Computed values

With r²SCAN, we obtain for ScNbC2 (space group P4/mmm) (no spin) a mass density of 5.77 g/cc, a cohesion energy of 7.12 eV/atom and an electronic DOS g(EF) of 0.17 per eV per atom.
Calculations on AsMg3Sb (space group P63mc) with r2SCAN+rVV10 yield a mass density of 3.40 g/cc, a formation energy with respect to competing phases of 18 meV per atom and a cohesion energy of 2.88 eV/atom.
With r²SCAN, we obtain for the titanium iron silicide TiFeSi (space group P-62m) a mass density of 5.53 g/cc, a formation energy with respect to competing phases of -33 meV per atom, a cohesion energy of 5.32 eV/atom and an electronic DOS g(EF) of 0.45 per eV per atom. Measurements on TiFeSi (ordered Fe2P-type superstructure, orthorhombic, Ima2) find a density of 5.51 g/cm³ (X-ray density).
Calculations on antiperovskite AuORb3 with r²SCAN yield a mass density of 4.67 g/cc, a formation energy with respect to competing phases of 12 meV per atom and a cohesion energy of 2.45 eV/atom.
Calculations on Cu2GeSe3 (space group Pmm2) with r²SCAN yield a mass density of 5.53 g/cc, a cohesion energy of 3.44 eV/atom and an electronic DOS g(EF) of 0.239 per eV per atom. Experimentally, Cu2GeSe3 (diamond type) has a density of 5.65 g/cm³ (calculated from lattice constant).
Calculations on H2KO4P (space group Cc) with r²SCAN yield a mass density of 2.33 g/cc, a formation energy with respect to competing phases of -22 meV per atom and a cohesion energy of 4.50 eV/atom. Experiment gives H2KO4P (tetragonal, I-42d) a density of 2.338 g/cm³ (specific gravity).
Calculations on LuNi2Bi intermetallic (space group F-43m) with r²SCAN yield a mass density of 11.72 g/cc, a formation energy with respect to competing phases of 603 meV per atom, a cohesion energy of 3.90 eV/atom and an electronic DOS g(EF) of 0.60 per eV per atom.
With r2SCAN+U, we obtain for the nickel iron fluoride Ni2Fe3F10 (space group C2/m) a mass density of 4.54 g/cc and a formation energy with respect to competing phases of 44 meV per atom.
With GGA-PBE, we obtain for Tm3Pd3Ge2Si (space group P-62m) a mass density of 9.89 g/cc, a formation energy with respect to competing phases of 21 meV per atom and an electronic DOS g(EF) of 0.56 per eV per atom.
With r²SCAN, we obtain for LiF·2H2O (space group Pna21) a mass density of 1.48 g/cc, a formation energy with respect to competing phases of 37 meV per atom and a cohesion energy of 3.72 eV/atom.
With r²SCAN, we obtain for AsCeS (space group P4/nmm) a mass density of 6.08 g/cc, a formation energy with respect to competing phases of 8 meV per atom, a cohesion energy of 5.09 eV/atom and an electronic DOS g(EF) of 0.65 per eV per atom.
Calculations on CrAl8 intermetallic (space group R-3) with r²SCAN yield a mass density of 3.19 g/cc, a formation energy with respect to competing phases of 40 meV per atom, a cohesion energy of 3.63 eV/atom and an electronic DOS g(EF) of 0.38 per eV per atom.